DFT results

According to r2SCAN+rVV10, Hf(NEt2)4 adsorbed on Ru(0001), with a full layer of H in fcc hollows (coverage 0.63 per nm², intact) (remark: at best metastable, as a reacted form is lower in r2SCAN+rVV10) has a net Bader charge on the adsorbate of 0.15 e and a work function change on adsorption of -0.71 eV.